{"formula": "In2S2Se", "sg": "C2/c", "case": "(001) surface, 11.9 Å film", "xc": "GGA-PBEsol", "CBM depth below vacuum [eV]": 5.49}
{"formula": "CaMg2S3", "sg": "P-3m1, No. 164", "case": "(11-20)-oriented surface, t_film = 9.4 Å", "xc": "HSE06", "⟨d_NN⟩ [angstrom]": 2.555, "distance between the top and bottom atomic planes of the slab [angstrom]": 7.781, "minimum nearest-neighbour distance [angstrom]": 2.444}
{"formula": "NiAl2", "sg": "I4/mmm, No. 139", "case": "(100)-oriented surface, t_film = 6.0 Å", "xc": "GGA-PBEsol", "WF [eV]": 4.52}
{"formula": "LaPdCuZn", "sg": "R3m", "case": "In substituting for Zn, 1 in 8", "xc": "GGA-PBEsol", "substitutional energy [eV]": 0.03}
{"formula": "In2HfO5", "sg": "Cmcm, No. 63", "xc": "MACE-MPA-0+D3(BJ) (machine-learned potential)", "G_H [GPa]": 50.47, "Hill Young's modulus E_H [GPa]": 135.8, "Voigt-Reuss-Hill Poisson ratio ν_VRH": 0.346, "longitudinal sound speed in the polycrystalline material [km/s]": 5.527, "transverse acoustic velocity v_T in polycrystalline form [km/s]": 2.684, "Debye temperature from elastic wave velocities [K]": 368.5}
{"formula": "ordered ZnS0.5Se0.25Te0.25", "sg": "I-4, No. 82", "case": "point defect As_Se, on 1 of 5 sublattice sites", "xc": "GGA-PBEsol", "remark": "doubtful", "substitutional energy [eV]": 2.00}
{"formula": "Mo2SSe3", "sg": "Pmm2", "case": "neutral S vacancy, 48-atom cell, from the pure elements", "xc": "HSE06", "remark": "doubtful: it includes the strain energy of another functional's geometry", "formation energy [eV]": 3.18}
{"formula": "ScSbSe3", "sg": "P2_1/m, No. 11", "xc": "PET-OMat-S+D3(BJ) (machine-learned potential)", "volume [Å^3/atom]": 25.6}